Formula & Space group & Case & Theory & Remark & Result \\
\hline
HfO$_{2}$(001) (monoclinic, clean surface) & - & N atom (bonded to 3 H, and to Hf of the surface; donating an H bond to O) of intact adsorbed NH3, surface coverage 0.95 nm⁻² & HSE06 ΔSCF on r2SCAN+rVV10 geometries & not checked against measurements; the surface is metastable, as it has a lower form & ΔBE(N 1s) vs. gas-phase NH$_{3}$ (reference N bonded to 3 H) 0.55 eV \\
bare β-Si3N4(0001) & - & N atom (in C6H18N3Ti; bonded to 2 C and Ti, and to Si of the surface; one of 2 alike) of reacted Ti(NMe2)4 (split into C6H18N3Ti (on N and Si) and C2H6N (on Si)), coverage 0.67 per nm² & r2SCAN ΔSCF on r2SCAN+rVV10 geometries & not checked against measurements; the surface is metastable, as it has a lower form; other products may be lower & N 1s XPS chemical shift vs. N bonded to 2 C and Ti in gas-phase Ti[N(CH3)2]4 1.63 eV; initial-state part of the N 1s shift (relative to N bonded to 2 C and Ti in gaseous Ti(NMe2)4) 2.55 eV; final-state (screening) part of the N 1s shift (relative to N bonded to 2 C and Ti in gaseous Ti(NMe2)4) -0.92 eV \\
non-crystalline Al$_{2}$O$_{3}$ carrying 7.2 OH per nm² of surface & - & N atom (bonded to 2 C and Ta, and to Al of the surface) of intact adsorbed Ta(NMe2)5, surface coverage 0.45 nm⁻² & PBEsol ΔSCF on r2SCAN+rVV10 geometries & not checked against measurements; one small patch, and a learned potential made the glass; the surface is metastable, as it has a lower form; partly dissociated, with a bond stretched by over 18%; at best metastable, as a reacted form is lower; a bond of the surface opens & core-level N 1s binding-energy shift relative to N bonded to 2 C and Ta in gaseous Ta(NMe2)5, a mean over 5 such atoms 0.18 eV \\
clean AlN(10-10) & - & N atom (in C9H17N2Zr; bonded to 2 C and Zr, and to Al of the surface; one of 2 alike) of reacted ZrCp(NMe2)3 (split into C9H17N2Zr (on Al and N) and C2H6N (on Al)), surface coverage 0.59 nm⁻² & HSE06 ΔSCF on r2SCAN+rVV10 geometries & not checked against measurements; other products may be lower & N 1s chemical shift relative to N bonded to 2 C and Zr in gaseous cyclopentadienyltris(dimethylamido)zirconium, averaged over 3 such atoms 0.91 eV \\
OH- and H-passivated Ge(100)-2×1 (one of each per dimer, OH lining one side of the row and H the other) & - & N atom (in C6H18N3Zr; bonded to 2 C and Zr; one of 3 alike) of the adsorbed product of the step O-H* + Zr(NMe2)4 → O-Zr(NMe2)3* + HNMe2, surface coverage 0.78 nm⁻² & r2SCAN ΔSCF on r2SCAN+rVV10 geometries & not checked against measurements; the product may have lower forms & ΔBE(N 1s) relative to N bound to 2 C and Zr in Zr(NMe2)4(g) -0.28 eV; initial-state ΔBE of N 1s (reference: N bonded to 2 C and Zr in Zr(NMe2)4 vapor) 0.67 eV; final-state contribution to the N 1s core-level shift vs. N bonded to 2 C and Zr in gas-phase Zr(NMe2)4 -0.95 eV \\
α-cristobalite SiO$_{2}$(101) surface with 4.9 single silanol groups per nm² & - & N atom (in C8H17CoN2; bonded to 2 C and Co; accepting an H bond from O; one of 2 alike) of the adsorbed product of the step O-H* + Co(iPr-amd)2 → O-Co(iPr-amd)* + HiPr-amd (iPr-amd = N,N'-diisopropylacetamidinato), surface coverage 0.61 nm⁻² & PBEsol ΔSCF on r2SCAN+rVV10 geometries & not checked against measurements; the product may have lower forms & ΔBE(N 1s) vs. gas-phase NH$_{3}$ (reference N bonded to 3 H) -2.07 eV \\
wurtzite GaN & P63mc & Mg on Ga's site next to interstitial Be, charge +1, atom: N with 1 Be at 1.66 Å, 3 Ga at 1.99 to 2.06 Å and 1 Mg at 2.11 Å, 1.7 Å from the defect & HSE06 ΔSCF on r2SCAN geometries & such values missed their lab check & N 1s core-level binding energy shift from the defect-free crystal 0.67 eV \\